formula & symmetry & system & theory & remark & result \\
\hline
Cu & Fm-3m, No. 225 & surface step with line direction [1-10] on the (110) plane, no reconstruction, monolayer-high, from the (9 9 -1) vicinal surface with 16.1 Å wide terraces & r2SCAN+rVV10 on rescaled PBEsol geometries & rough, as it depends on the slab's thickness; such dipoles came out smaller than the few measured ones & step dipole per period along the edge (positive values lower the work function) -0.041 D \\
AlMe3 adsorbed on β-Si3N4(0001) with 6.0 Cl and 6.0 NH per nm² & - & coverage 0.67 per nm², reacted: split into AlC2H6Cl (with Cl from the surface, unbound) and CH3 (on Si), 1 Al-C bond opened & r2SCAN+rVV10 & not checked against measurements; counts from the monomer, though the vapour can be largely dimers; other products may be lower & reactive adsorption energy E_ads vs. gas-phase adsorbate (more negative = stronger binding) -1.29 eV \\